According to PBEsol+D3(BJ), triclinic Al5InGa2Sb4As4 [P1] (remark: doubtful: it includes the strain energy of another functional's geometry) has an energy of mixing from Al5Ga3Sb4As4 and Al5In3Sb4As4 in the Cm structure of 4.569 meV/atom.